Formula, Case, Theory, Remark, CN_eff(Gd), Maximum atomic displacement of Gd relative to its ideal position [angstrom], Mean distance between titanium and its coordinating neighbours [angstrom], min. Ti bond length [angstrom], CN_eff(Ti), Maximum atomic displacement of Ti relative to its ideal position [angstrom]
perovskite-phase BaTiO₃ with 2 gadolinium substituted for barium and 1 barium vacancy for every 8 formula units, "lowest arrangement found, stress-free, space group P4mm", r2SCAN+rVV10, not checked against measurements; functionals give different forms of the perovskite cell, 7.7, 0.82, 1.913, 1.790, 4.8, 0.34